Q: What does SevenNet-l3i5 (machine-learned potential) give for B_Si in CdSiN₂ in I4̄2d (site fraction 1/8)?
A: The substitutional energy is 2.53 eV.

Q: What does DFT-LDA give for Cl_Te (next to 2 Hg and 2 Zn) in Hg₂Zn₂SeTe₃ in P4̄m2 (site fraction 1/12) (remark: doubtful: it includes the strain energy of another functional's geometry)?
A: The substitutional energy is 0.02 eV.

Q: What does DFT (PBEsol) give for Ge_Al in Ag₇Al in P4/mmm (site fraction 1/4) (remark: doubtful)?
A: The substitutional energy is 0.67 eV.

Task: estimate the PET-MAD-S 1.6 (machine-learned potential) result for Sn substituting for Al (9-fold site) in PdAl5 in I4/mcm (1 in 40).
Answer: substitutional energy 0.69 eV

Task: estimate the SevenNet-0 (machine-learned potential) result for Li_Ru in RuN₂ (ruthenium dinitride) in Pnnm (site fraction 1/8).
Answer: substitutional energy -1.72 eV

Q: What does MACE-MPA-0 (machine-learned potential) give for Co_Mn (site 1 of 4) in Mn (elemental manganese) in I4̄3m (site fraction 1/29)?
A: The substitutional energy is 0.07 eV.

Q: What does hybrid DFT (HSE06) give for Au_Nb in Nb₃Te₄ in P6₃/m (site fraction 1/12)?
A: The substitutional energy is 1.99 eV.

Task: estimate the hybrid DFT (HSE06) result for Zr substituting for Mg in MgAl2O4 in Cmcm (1 in 6) (remark: doubtful: it includes the strain energy of another functional's geometry).
Answer: substitutional energy 4.18 eV